According to binary-encounter-Bethe (BEB) theory on G0W0 levels//ωB97X-D3(BJ), gaseous HfI2 (name: hafnium diiodide) (remark: not checked against measurements; spin-contaminated) has a peak total electron-impact ionization cross section of 16.8 Å² and an electron energy at the peak of the ionization cross section of 52 eV.
At the binary-encounter-Bethe (BEB) theory on Hartree-Fock orbitals with an ωB97M-V threshold level, gaseous SnCl3(OiPr) (name: trichloro(isopropoxo)tin) (remark: this method missed its lab check) shows a peak total electron-impact ionization cross section of 20.7 Å².
According to binary-encounter-Bethe (BEB) theory on G0W0 levels//ωB97X-D3(BJ), gaseous LaCp2 (name: bis(cyclopentadienyl)lanthanum) (remark: not checked against measurements) has a peak total electron-impact ionization cross section of 33.1 Å² and an electron energy at the peak of the ionization cross section of 64 eV.
According to binary-encounter-Bethe (BEB) theory on G0W0 levels//ωB97X-D3(BJ), gaseous Ni(CO)2(NCMe) (name: (acetonitrile)dicarbonylnickel) (remark: not checked against measurements) has a peak total electron-impact ionization cross section of 16.6 Å² and an electron energy at the peak of the ionization cross section of 96 eV.
At the binary-encounter-Bethe (BEB) theory on G0W0 levels//ωB97X-D3(BJ) level, gaseous Si(nBu)F3 (name: butyltrifluorosilane) (remark: this method missed its lab check) shows a peak total electron-impact ionization cross section of 16.5 Å².
According to binary-encounter-Bethe (BEB) theory on Hartree-Fock orbitals with an ωB97M-V threshold, gaseous ZnMeBr (name: bromo(methyl)zinc) (remark: this method missed its lab check) has a peak total electron-impact ionization cross section of 9.95 Å².
At the binary-encounter-Bethe (BEB) theory on G0W0 levels//ωB97X-D3(BJ) level, gaseous SnCl3(NHtBu) (name: (tert-butylamido)trichlorotin) (remark: this method missed its lab check) shows a peak total electron-impact ionization cross section of 27.2 Å².
At the binary-encounter-Bethe (BEB) theory on G0W0 levels//ωB97X-D3(BJ) level, gaseous WSCl4 (name: tetrachlorosulfidotungsten) (remark: not checked against measurements) shows a peak total electron-impact ionization cross section of 22.1 Å² and an electron energy at the peak of the ionization cross section of 68 eV.
According to binary-encounter-Bethe (BEB) theory on G0W0 levels//ωB97X-D3(BJ), gaseous Mn(OH)(hfac) (name: (hexafluoroacetylacetonato)(hydroxo)manganese) (remark: not checked against measurements) has a peak total electron-impact ionization cross section of 23.4 Å² and an electron energy at the peak of the ionization cross section of 106 eV.
According to binary-encounter-Bethe (BEB) theory on Hartree-Fock orbitals with an ωB97M-V threshold, gaseous GeMe3(CH2Ph) (name: (benzyl)trimethylgermane) (remark: this method missed its lab check) has a peak total electron-impact ionization cross section of 27.2 Å².
At the binary-encounter-Bethe (BEB) theory on G0W0 levels//ωB97X-D3(BJ) level, gaseous SeCl(NEtMe) (name: chloro(ethylmethylamido)selenium) (remark: this method missed its lab check) shows a peak total electron-impact ionization cross section of 19.1 Å².
According to binary-encounter-Bethe (BEB) theory on G0W0 levels//ωB97X-D3(BJ), gaseous MgCl(OMe) (name: chloro(methoxo)magnesium) (remark: this method missed its lab check) has a peak total electron-impact ionization cross section of 11.1 Å².
According to binary-encounter-Bethe (BEB) theory on Hartree-Fock orbitals with an ωB97M-V threshold, gaseous PHMe2 (name: dimethylphosphine) (remark: this method missed its lab check) has a peak total electron-impact ionization cross section of 9.95 Å².
At the binary-encounter-Bethe (BEB) theory on G0W0 levels//ωB97X-D3(BJ) level, gaseous PMe2(SiMe3) (name: dimethyl(trimethylsilyl)phosphine) (remark: this method missed its lab check) shows a peak total electron-impact ionization cross section of 24.1 Å².
According to binary-encounter-Bethe (BEB) theory on Hartree-Fock orbitals with an ωB97M-V threshold, gaseous SeH(hmds) (name: (bis(trimethylsilyl)amido)hydridoselenium) (remark: this method missed its lab check) has a peak total electron-impact ionization cross section of 29.6 Å².
At the binary-encounter-Bethe (BEB) theory on G0W0 levels//ωB97X-D3(BJ) level, gaseous Sn(Me-amd)2 (name: bis(N,N'-dimethylacetamidinato)tin) (remark: this method missed its lab check) shows a peak total electron-impact ionization cross section of 37.5 Å².